We ran optPBE-vdW on GeMn<sub>5</sub> (No. 65) (remark: doubtful: it includes the strain energy of another functional's geometry) and found that its formation energy per atom is -0.04 eV/atom. When a neutral N interstitial defect (N<sub>i</sub>) in AlC<sub>2</sub>GeMo<sub>4</sub> (No. 187) (32-atom cell, from the pure elements) is calculated with PET-OMAD-S (machine-learned potential), the defect formation enthalpy ΔH<sub>f</sub> is -0.99 eV. We ran r2SCAN on Au<sub>7</sub>Cu<sub>2</sub> (No. 189) and found that its lattice parameter along the a axis is 7.751 Å and its c is 2.842 Å. We ran r2SCAN+rVV10 on the ordered HfSb<sub>0.25</sub>As<sub>0.5</sub>P<sub>0.25</sub>(11-20) surface (No. 187) (5.6 Å film) (remark: doubtful: it includes the strain energy of another functional's geometry) and found that its E<sub>surf</sub> is 1.73 J m-2. When the Cd<sub>3</sub>Zr(111) surface (No. 221) (15.0 Å film) is calculated with PBEsol, the E<sub>surf</sub> is 1.21 J m-2. When the Cr<sub>2</sub>W(001) surface (No. 139) (4.4 Å film) is calculated with PBEsol, the mean nearest-neighbor separation is 2.569 Å, the height difference between the highest and lowest nuclei in the film is 3.006 Å and the shortest interatomic distance is 2.569 Å. When CHf<sub>5</sub>N<sub>4</sub> (No. 12) is calculated with MACE-MPA-0 (machine-learned potential), the incompressibility is 279 GPa. When Sr replacing Ca (SrCa) in Ca<sub>2</sub>IrSn<sub>8</sub> (No. 123) (1 in 8) is calculated with LDA, the DOS within ~0.4 eV of E<sub>F</sub> is 0.412 states/eV per atom. We ran PBEsol on a (110) film of WNi2 (about 11 Å thick ({111} on the underlying cubic axes), with Fe for the outermost Ni) and found that its DOS within ~0.2 eV of E<sub>F</sub> is 0.888 states/eV per atom, its DOS spin polarization near E<sub>F</sub> is -13.48 % and its maximum spin magnetic moment on a single atom is 1.817 Bohr magnetons. We ran PBEsol on a neutral Sb-on-In antisite (site 3 of 4) in In4Al4As5Sb3 (Cm) (32-atom cell, from the pure elements) (remark: doubtful: it relaxed to a cell whose proportions differ from the given one's by over 8%) and found that its defect formation enthalpy ΔH<sub>f</sub> is 1.47 eV. When the F<sub>2</sub>O<sub>4</sub>Pb<sub>2</sub>Se(001) surface (No. 15) (8.3 Å film) is calculated with HISS, the ionization energy is 7.63 eV. When Ca<sub>3</sub>Zn (No. 63) is calculated with r2SCAN+D3(BJ), the DOS within ~0.4 eV of E<sub>F</sub> is 0.985 states/eV per atom.